First-principles data

ωB97X-D3(BJ) run on gaseous Ir(hfac)(cod)⁺, doublet, cation of: (1,5-cyclooctadiene)(hexafluoroacetylacetonato)iridium finished: distance between the central Ir atom and a coordinating O atom = 2.028 Å, shortest Ir–C bond length (central atom to ligand) = 2.146 Å, longest center-to-ligand Ir–C distance = 2.151 Å, O–Ir–O valence angle = 90 degrees, O-Ir-cod angle = 135 degrees
ωB97X-D3(BJ) run on gaseous Ir(OH)3, name: trihydroxoiridium finished: distance between the central Ir atom and a coordinating O atom = 1.836 Å, O–Ir–O valence angle = 120 degrees